DFT results

trigonal BaCaIrZn₆ (#156) by BEEF-vdW -> calculated band gap 0.00 eV
monoclinic AsGa₃In₃N₅ (#6) by HSE06 -> calculated band gap 1.15 eV